We ran ωB97X-D3(BJ) on gaseous CdBr2⁻ (doublet, anion of: cadmium dibromide) and found that its Cd Hirshfeld charge is 0.08 e, its Hirshfeld charge on each Br atom is -0.54 e, its Hirshfeld atomic spin population of cadmium is 0.75 and its Hirshfeld spin population on each Br atom is 0.12.
When gaseous CdH2⁺ (doublet, cation of: cadmium dihydride) is calculated with ωB97X-D3(BJ), the Cd Hirshfeld charge is 0.80 e, the Hirshfeld charge on each H atom is 0.10 e, the Hirshfeld atomic spin population of cadmium is 0.18 and the Hirshfeld spin population on each H atom is 0.41.